W3Si2Ge4 (Fmm2) by SevenNet-l3i5 (machine-learned potential) => polycrystalline transverse sound velocity 2.869 km s⁻¹, Debye temperature from elastic constants 388.8 K
ordered Hf0.5Ti0.5Si2 (Amm2) by PBE => cell length a 3.619 Å, unit-cell edge length b 3.616 Å, length of lattice vector c 14.11 Å
(001)-oriented manganese ditelluride surface (Pa-3), slab thickness = 12.8 Å by LDA => workfunction 4.91 eV
ordered In0.8Al0.2As (Cm), neutral vacancy on the In sublattice (site 1 of 4), supercell of 30 atoms by PBE (remark: doubtful: the moment doesn't fit the electron count, so bands are partly filled on this k-mesh) => computed electronic gap between occupied and empty levels 0.000 eV